{"compound": "clean (0001) surface of ruthenium", "system": "surface Ru atom (bonded to H and 9 Ru; level with the adsorbate-free surface's top heavy atom) beside intact adsorbed Hf(OiPr)4, coverage 0.63 per nm²", "method": "r2SCAN+rVV10", "Ru-H bond distance [angstrom]": 2.06, "shortest Ru–Ru bond length [angstrom]": 2.55, "length of the longest ruthenium–ruthenium bond [angstrom]": 2.73}